r2SCAN meta-GGA predicts that triclinic CuZnGa4S8 (space group P1) has an energy of formation of -0.75 eV per atom.